Crystal; Symmetry; System; Functional; Calculated band gap [eV]
ZrTe2(0 1 0); C2/m; 5.8 Å thick film; r2SCAN+SOC; 0.00
Mg5Se4Te; I-4m2; -; HSE12s; 2.78